DFT results

## Mg on In's site with added H near the interface of amorphous Al2O3 on bixbyite In2O3(001), 3.8 Å into the bixbyite In2O3 from interface 1
HISS results
remark: one site in one model; shallow levels aren't counted; the passivant doesn't stay bonded at the defect
energetically favoured defect charge with the Fermi level at the VB edge of bixbyite-type In$_2$O$_3$: 2 e
thermodynamically stable charge state q at E$_F$ = E$_c$ of bixbyite In$_2$O$_3$: 0.00 e